With r²SCAN, we obtain for Au at an interstitial site in alpha-AlF3 a Bader charge of the Au atom (defect charge +2) of 1.28 e, a Bader charge of the Au atom (defect charge +1) of 0.70 e and a Bader charge of the Au atom (defect charge 0) of 0.07 e.